First-principles data

Formula & Symmetry & System & Method & Remark & Result \\
\hline
SiO2(101) surface (α-cristobalite) bearing 4.9 OH/nm² as single silanols & - & reaction O-Sb(OEt)2* + H → O-Sb(OEt)(OCHMe)* + H2 (hydrogen abstraction by a radical; following O-H* + Sb(OEt)3 → O-Sb(OEt)2* + EtOH; the grafted Sb is bonded to one O of the surface), 1.63 nm² cell & ωB97M-V//r2SCAN+rVV10 & not checked against measurements & activation barrier (from the adsorbed state) 0.13 eV; transition-state energy (relative to the separated reactants) 0.27 eV; reverse barrier (from the adsorbed products) 0.62 eV; overall barrier (largest rise from any state to a later one, desorption included) 0.27 eV \\
Si & #227 & Mn on an interstitial site at the 90° Lomer dislocation, Burgers vector 1/2⟨110⟩, line along ⟨110⟩, glide plane (001), core structure: 5/7 ring, one defect per 15.4 Å of line & HSE06 on r2SCAN geometries & the same calculation in r2SCAN missed its lab check; may be much too strong, as the cell's other dislocations add to the shear; the crystal between the cell's cores is strongly sheared & binding energy to the dislocation (positive if they attract, Fermi level at mid-gap, charge 0 at the core and +1 in the bulk) 0.64 eV; binding energy to the dislocation (positive if they attract, charge +1) 0.59 eV; binding energy to the dislocation (positive if they attract, charge 0) 1.06 eV \\
RuO4 on the Al/Ru-terminated (110) surface of RuAl & - & - & detailed balance with unit sticking on optB88-vdW//rev-vdW-DF2 & the same calculation in rev-vdW-DF2 missed its lab check on binding energies & log10 of the desorption rate constant in s⁻¹ (200 °C) -53.0; log10 of the desorption rate constant in s⁻¹ (300 °C) -40.7; log10 of the desorption rate constant in s⁻¹ (400 °C) -32.1 \\
MoO2Cl2 adsorbed on amorphous Ta2O5 with 4.7 OH per nm² & - & coverage 0.79 per nm², intact & r2SCAN+rVV10 & distant slab atoms move, so it may depend on the cell's size; one small patch, and a learned potential made the glass; the surface is metastable, as it has a lower form & deformation energy of the surface 2.06 eV; deformation energy of the adsorbate 2.44 eV; interaction energy of the deformed adsorbate and surface -6.09 eV; nonlocal dispersion term of the adsorption energy -0.48 eV; zero-point energy change on adsorption 0.04 eV; highest harmonic wavenumber of the adsorbate 1035 cm-1 \\
a-InGaZnO4 model prepared by cooling at 270 K/ps & - & Ga atom (bonded to 4 O; 3.89 Å from the defect) at two interstitial H from a split H2 (charge 0; as one H on metal and a hydroxyl; the metals nearest to either H are Zn at 1.7 Å, In at 2.1 Å, Zn at 2.5 Å, Zn at 2.5 Å and In at 2.7 Å) & LAK on r2SCAN geometries & such values missed their lab check; a learned potential made the glass & quadrupole coupling C_Q of ⁷¹Ga -18.2 MHz \\
BN & #216 & interstitial tungsten (W_i), neutral, 1e20 defects/cm³ & PBEsol (partly with r2SCAN force constants) + T-matrix and Boltzmann transport & the same calculation in r2SCAN missed its lab check; from a small supercell, whose images affect the defect strongly & lattice thermal conductivity at 300 K (with only the defect's force-constant change, as if it had no mass) 227 W/(m K) \\
H at an interstitial site in amorphous In-Nb oxide (In:Nb = 5:1 at. ratio) & - & mean over 3 sites with 2 In + 1 Nb around the hydroxyl's O & HSE06 hybrid DFT & a learned potential made the glass; not checked against measurements & lowest single-hop barrier (charge +1, the proton moves to another O) 0.46 eV \\
monoclinic Ga2O3 & - & oxygen vacancy next to a calcium substitutional on gallium (VO–CaGa), on the Ga site with 4 O neighbours at a mean 1.84 Å and the O site with 3 Ga neighbours at a mean 1.91 Å, net spin 1 μB at charge +2 and 0 μB at charge +1, in a metastable form at charge +1 & r2SCAN meta-GGA & one charge would lose its carrier to a band; such barriers missed their lab check, and real ones can be far lower & classical capture barrier from the configuration-coordinate curves (electron capture at charge +2) 0.73 eV \\
ZrSiO4 & #141 & interstitial hydrogen next to a lanthanum substitutional on zirconium (H_i–La_Zr), charge +1, spin 1/2, about C1 symmetry, nucleus: O with 1 Si at 1.68 Å, 1 Zr at 2.22 Å and 1 La at 2.58 Å, with the most spin & HSE06 hybrid DFT & this charge is never the stable one & net p spin on the atom (in its PAW sphere) 0.426 electrons \\
Sn-doped polar orthorhombic ZrO2 (Pca2₁) with Sn on 6.25% of cation sites & - & (111) film at 0% biaxial strain, one quasi-random Zr30Sn2O64 cell & GGA-PBEsol & not checked against measurements & lattice constant a 5.266 Å; lattice constant b 5.045 Å; lattice constant c 5.070 Å \\
gaseous trihydrido(trimethylamine)aluminium (AlH3(NMe3)) & - & C atom (bonded to 3 H and N; one of 3 alike), isolated molecule & all-electron r2SCAN ΔSCF on r2SCAN+rVV10 geometries & its lab check passed, but lacked some of these elements & core-level C 1s binding-energy shift (relative to C bonded to 4 H in gaseous CH4) 1.29 eV \\
Cl substituting for Mo at the coincidence interface of tetragonal MoSi2(110) with N-terminated WC-type TaN(0001) & - & substituting on the most open Mo site, one solute atom per 0.71 nm², matched at 4:9 surface cells, rotated by 0.1°, TaN strained by 2.8% and 2.5% & r2SCAN meta-GGA & not checked against measurements; an idealized interface, with no sites tried inside the TaN; the solute relaxes over 1 Å off that site & segregation energy from a substitutional site in bulk MoSi2 (negative if bound) -4.06 eV \\
uncovered (0001) face of ruthenium & - & C atom (in C14H18Ru; bonded to H and 2 C, and to Ru of the surface; C-C 1.43 to 1.47 Å, C-surface Ru 2.19 Å) of reacted Ru(EtCp)2 (rearranged), coverage 0.99 per nm² & r2SCAN+rVV10 & other products may be lower & bond length C-H 1.08 Å; height above the adsorbate-free surface's top heavy atom 2.2 Å \\
rutile GeO2 (P42/mnm) with a 4.17% Nb fraction on the Ge sublattice (1.5×10²¹ cm⁻³) & - & periodic array of neutral dopants, at the undoped r2SCAN lattice, no spin-orbit coupling & LAK on r2SCAN geometries & not checked against measurements & computed mean energy of the majority-spin impurity band in the gap (above the valence band edge) 2.37 eV; computed bottom of the majority-spin impurity band in the gap (above the valence band edge) 2.36 eV; computed top of the majority-spin impurity band in the gap (above the valence band edge) 2.38 eV; filling of the majority-spin impurity band in the gap 100 %; share on Nb of the majority-spin impurity band in the gap 81 %; share on Nb's neighbors of the majority-spin impurity band in the gap 4 % \\
amorphous In-Ga-Zn oxide (In:Ga:Zn = 2:1:3) & - & H atom (of a hydroxyl; nearest O at 0.966 and 2.37 Å; its O has Zn at 1.94 Å (which has 5 O), Zn at 1.97 Å (5 O)) at interstitial H (charge -1; as a hydroxyl; nearest metals Zn at 2.3 Å, Zn at 2.4 Å, Ga at 2.7 Å, Zn at 2.9 Å and Ga at 3.0 Å) & HSE06 on r2SCAN geometries & such values missed their lab check, which had only other elements; a learned potential made the glass; it may ionize in a larger cell; metals trap two of the electrons, and in HSE06 such forms are almost never as stable as charge +1 & quadrupole coupling C_Q of ²H 0.307 MHz; field-gradient asymmetry η 0.04 \\
RuSi & Pm-3m & Ca migration by the vacancy mechanism, on Si's site, paired with a vacancy of Si & PBEsol on r2SCAN geometries & not checked against measurements; may not be converged with the cell's size & solute-vacancy binding energy (positive if they attract) -0.23 eV \\
GaAlAs2 (P-4m2) with Be on 6.25% of the Al sites (6.8×10²⁰ cm⁻³) & - & ordered alloy, periodic array of neutral dopants, at the undoped r2SCAN lattice, no spin-orbit coupling & LAK on r2SCAN geometries & not checked against measurements & band velocity relative to the undoped band's (corrected for the array's band folding, at the Fermi surface) 1; spectral weight kept by the unfolded band (at the Fermi surface) 98 %; share of the band on Be (at the Fermi surface) 1.0 %; share of the band on the replaced atom before doping (at the Fermi surface) 0.5 % \\
post-reaction complex of the gas-phase protolysis W(CH3O)2F4 + CH3OH → W(CH3O)3F3 + HF & - & singlet & ωB97M-V//ωB97X-D3(BJ) & not checked against measurements & enthalpy at 298 K relative to the separated reactants -24.4 kJ/mol \\
amorphous In-Ga-Zn-O (In:Ga:Zn = 1:4:1) & - & 102 O atoms, defect-free, quenched sample 3 & r2SCAN meta-GGA & not checked against measurements; a learned potential made the glass & mean initial-state O 1s binding-energy shift (of the 17 bonded to 2 Ga and 1 Zn, relative to the mean of all) 0.03 eV; mean initial-state O 1s binding-energy shift (of the 23 bonded to 3 Ga, relative to the mean of all) 0.05 eV; mean initial-state O 1s binding-energy shift (of the 3 bonded to 3 Ga and 1 Zn, relative to the mean of all) 0.31 eV; mean initial-state O 1s binding-energy shift (of the 3 bonded to 1 Ga and 2 Zn, relative to the mean of all) -0.27 eV; mean initial-state O 1s binding-energy shift (of the 5 bonded to 2 In and 1 Ga, relative to the mean of all) -0.21 eV; mean initial-state O 1s binding-energy shift (of the 3 bonded to 2 In and 2 Ga, relative to the mean of all) -0.04 eV \\
dissociation of adsorbed Al(CH3)I2 into adsorbed AlI2 and CH3 on the Al-terminated (110) surface of D0₂₃ ZrAl3 & - & - & r2SCAN+rVV10//rev-vdW-DF2 & this method puts whole depositions too far uphill & reaction energy (each species adsorbed separately) 0.03 eV \\
near-interface Zn_Hf in an a-HfO2/a-InGaZn4O7 stack & - & 2.5 Å into the amorphous HfO2 from interface 1, at a site bonded to 7 O & HSE06 hybrid DFT & one site in one model; involves a charge at which the stack's own anions bond to each other; not converged with the cell's size; this method missed its lab check & effective correlation energy U (charge +1) -1.05 eV \\
sapphire (Al2O3) & - & silicon substitutional on aluminum next to a carbon substitutional on oxygen (SiAl–CO), charge +1, spin 1, about C1 symmetry, nucleus: O with 4 Al at 1.85 to 1.99 Å, 2.66 Å from the atom with the most spin & HSE06 hybrid DFT & - & net p spin on the atom (in its PAW sphere) 0.038 electrons \\
single Mg atom adsorbed on Pd(100) & - & - & transition-state theory on RPBE with PBEsol's prefactor & the same calculation in r2SCAN+rVV10 missed its lab check on barriers; the slab's magnetism may be an artefact; the prefactor is assumed, and may be tenfold off & rate per path of exchange with a surface atom (25 °C) 0.097 s⁻¹; rate per path of exchange with a surface atom (100 °C) 56 s⁻¹; rate per path of exchange with a surface atom (250 °C) 78000 s⁻¹; rate per path of exchange with a surface atom (400 °C) 4.3e+06 s⁻¹ \\
clean β-Mo2N(001) surface & - & etch step *Mo + *NH2 + HF(g) → *Mo-F + NH3(g) (HF turning NH2 into NH3; once the site has reacted with 2 HF), 1.44 nm² cell & r2SCAN+rVV10 & not checked against measurements; a better way to the gas may need less; its electronic state is in doubt; r2SCAN+rVV10's magnetism here may be an artefact; the surface is metastable, as it has a lower form & desorption energy of the gaseous product 1.94 eV \\
Zr/Ir(111) (single adatom, B step, triangular microfacet) & - & - & transition-state theory on r2SCAN+rVV10 & this method missed its lab check on barriers; the program warned about an electronic state & rate per path of hopping on the terrace (25 °C) 1.4e+06 s⁻¹; rate per path of hopping on the terrace (100 °C) 2.5e+07 s⁻¹; rate per path of hopping on the terrace (250 °C) 6.7e+08 s⁻¹; rate per path of hopping on the terrace (400 °C) 4.2e+09 s⁻¹ \\
Rh & Fm-3m & randomly placed Zr atoms on Rh sites, 5.8 per 100 lattice sites & GGA-PBEsol & - & root-mean-square displacement of the atoms from their lattice sites 0.05 Å; largest principal strain against the perfect crystal at equal volume (in any cell, uncertain by up to 2 points) 0.1 % \\
a single Pd adatom on two layers of pseudomorphic Pd on Mo(110) & - & - & GGA-PBEsol & not checked against measurements; the adatom is partly embedded, or the surface buckles under it; probably depends on the cell's size; the added element's arrangement is assumed & hopping diffusion barrier in the easiest direction 0.526 eV; barrier for exchange with a surface atom 1.041 eV \\
phosphorus at a Σ = 27 (115)[1-10] symmetrical tilt boundary in an fcc copper bicrystal & - & one solute atom per 1.00 nm² & RPBE & the same calculation in r2SCAN missed its lab check & segregation energy from a substitutional site in bulk Cu (negative if bound) (most stable site) -0.23 eV \\
α-Ga2O3 (R-3c) with a 6.25% Sn fraction on the Ga sublattice (2.6×10²¹ cm⁻³) & - & periodic array of neutral dopants, at the undoped r2SCAN lattice & r2SCAN meta-GGA & not checked against measurements & mean linear lattice strain if the cell were freed 1.050 %; lattice strain along c if the cell were freed 0.888 %; lattice strain perpendicular to c if the cell were freed 1.131 %; linear lattice strain per dopant density 4.05 Å³; computed change in the band gap from the dopants' lattice strain alone -0.356 eV \\
hydroxylated m-ZrO2(-111) at a bridging OH coverage of 4.5 nm⁻² & - & N atom (bonded to 2 H and N; donating an H bond to O) of intact adsorbed N2H4, coverage 0.75 per nm² & PBEsol ΔSCF on r2SCAN+rVV10 geometries & not checked against measurements & core-level N 1s binding-energy shift (relative to N bonded to 2 H and N in gaseous N2H4) -1.08 eV \\
Ag & #225 & substitutional Sc (Ag site) at the 1/2⟨110⟩ dislocation of edge character, Burgers vector 1/2⟨110⟩, line along ⟨112⟩, glide plane (111), one defect per 9.9 Å of line & RPBE on PBEsol geometries & the same calculation in r2SCAN missed its lab check & binding energy to the dislocation (positive if they attract) 0.06 eV \\
a-Zn2SiO4 & - & reaction Zn-O + H2 → Zn-H + H-O of one molecule with one Zn-O bond, at one 2.01 Å bond picked for a low product, with the attacked Zn bonded to 5 O, and the leaving O to 1 Si and 2 Zn at angles of 95° and 140° to the bond & PBE0-D3(BJ) on r2SCAN+rVV10 geometries & not checked against measurements; a learned potential made the glass; the search is unsure in glasses with a metal & energy of the molecule beside the bond before it reacts (relative to the free gas and the empty glass) -0.13 eV \\